{"formula": "InGa2AlP4", "sg": "P3m1", "xc": "rSCAN", "theoretical largest spacing between adjacent energy levels near the Fermi level [eV]": 1.408, "theoretical highest occupied to lowest unoccupied eigenvalue gap [eV]": 1.408}